Calculated properties

| Formula | Symmetry | Functional | Result |
|---|---|---|---|
| Ba4MnOs2O12 | R3m, #160 | r2SCAN | magnetic moment per atom 0.16 Bohr magnetons per atom |
| Sc2InGaSe6 | R3 | r2SCAN | cell volume per atom 24.2 Å³/atom |